First-principles data

Formula	Space group	System	Functional	Remark	Heat of solution at saturation [eV]	Change of volume [Å³ per solute atom]
Al3Hf5N	P6_3/mcm	dilute O_{N} center	DFT (r2SCAN)	-	-0.01	-1.3
delta-NbN	-	dilute W solute	DFT (r2SCAN)	it replaces Nb	2.05	-1.3
rock-salt VN	Fm-3m	dilute Al solute	DFT (r2SCAN)	it replaces V	0.65	-1.1
Fe3Zr2Si	P6_3/mmc	dilute P solute	DFT (r2SCAN)	it replaces Si	0.68	-1.1